Task: estimate the r2SCAN+rVV10 result for PrSbTe [P4/nmm, tetragonal].
Answer: average QTAIM charge of Pr 1.65 e, average QTAIM charge of Sb -0.52 e and average QTAIM charge of Te -1.14 e

Task: estimate the r2SCAN+U result for Zn3Cr4PaO12 [Im-3].
Answer: average QTAIM charge of Zn 1.36 e, average QTAIM charge of Cr 1.93 e, average QTAIM charge of Pa 2.91 e and average QTAIM charge of O -1.23 e

Q: What does r2SCAN give for RuO(PO4) [C2/c]?
A: The average QTAIM charge of Ru is 2.28 e, the average QTAIM charge of P is 3.89 e and the average QTAIM charge of O is -1.23 e.

Q: What does r2SCAN+rVV10 give for Sr6IrPd [C2/m]?
A: The average QTAIM charge of Sr is 0.87 e, the average QTAIM charge of Ir is -2.97 e and the average QTAIM charge of Pd is -2.28 e.

Q: What does r2SCAN+rVV10 give for Sn5AsTe4 [I4/mmm, tetragonal]?
A: The average QTAIM charge of Sn is 0.68 e, the average QTAIM charge of As is -0.81 e and the average QTAIM charge of Te is -0.65 e.

Task: estimate the r2SCAN+U result for LiGaUBr6 [P-31c].
Answer: average QTAIM charge of Li 0.92 e, average QTAIM charge of Ga 0.73 e, average QTAIM charge of U 2.27 e and average QTAIM charge of Br -0.65 e

Q: What does r2SCAN give for Ni3AuN [Pmmm, orthorhombic]?
A: The average QTAIM charge of Ni is 0.53 e, the average QTAIM charge of Au is -0.45 e and the average QTAIM charge of N is -1.15 e.

Task: estimate the r2SCAN result for Hf6FeSi2 [P-62m, hexagonal].
Answer: average QTAIM charge of Hf 1.02 e, average QTAIM charge of Fe -2.13 e and average QTAIM charge of Si -2.00 e

Task: estimate the r2SCAN result for Sc6Rh5Al [Immm, orthorhombic].
Answer: average QTAIM charge of Sc 1.55 e, average QTAIM charge of Rh -1.74 e and average QTAIM charge of Al -0.58 e

Q: What does r2SCAN+rVV10 give for Sr3BiAs [Pmmn, orthorhombic]?
A: The average QTAIM charge of Sr is 1.37 e, the average QTAIM charge of Bi is -2.03 e and the average QTAIM charge of As is -2.07 e.

Task: estimate the r2SCAN result for Ca8Al2Bi [Immm, orthorhombic].
Answer: average QTAIM charge of Ca 1.11 e, average QTAIM charge of Al -3.25 e and average QTAIM charge of Bi -2.41 e

Q: What does r2SCAN give for Ba2Pt3ZnSn4 [P-4m2, tetragonal]?
A: The average QTAIM charge of Ba is 1.29 e, the average QTAIM charge of Pt is -1.28 e, the average QTAIM charge of Zn is -0.02 e and the average QTAIM charge of Sn is 0.32 e.

Task: estimate the r2SCAN result for ScO (scandium(II) oxide) [P63/mmc, hexagonal].
Answer: average QTAIM charge of Sc 1.53 e and average QTAIM charge of O -1.53 e

Task: estimate the r2SCAN result for Ti5MnRu6 [Immm, orthorhombic].
Answer: average QTAIM charge of Ti 1.45 e, average QTAIM charge of Mn 0.61 e and average QTAIM charge of Ru -1.31 e

Q: What does r2SCAN give for CaCeReH6 [F-43m]?
A: The average QTAIM charge of Ca is 1.48 e, the average QTAIM charge of Ce is 1.74 e, the average QTAIM charge of Re is 0.07 e and the average QTAIM charge of H is -0.55 e.

Task: estimate the r2SCAN result for LaAu4Zn6 [P-6m2, hexagonal].
Answer: average QTAIM charge of La 1.70 e, average QTAIM charge of Au -1.00 e and average QTAIM charge of Zn 0.38 e